hexagonal hafnium diboride, manganese substituting for hafnium, 1 in every 8 substituted | DFT-HSE06 | substitutional energy: 3.25 eV
Sr2RhCoSi2 (space group P-4m2), lead substituting for silicon, x_Pb = 25% | DFT-r2SCAN | unit-cell edge length a: 4.098 Å | c-axis length: 8.940 Å | mean dopant–neighbour distance over the 4 closest atoms: 2.641 Å | relative variation of the volume per atom: 4.265 %